DFT results

Al2 Au1 Ni3 (P4/mmm) by r2SCAN → abs. cross section per particle volume (small sphere in water, 400–700 nm) 25 μm²/μm³, abs. cross section per particle volume (small sphere in water, 700–1350 nm) 5.2 μm²/μm³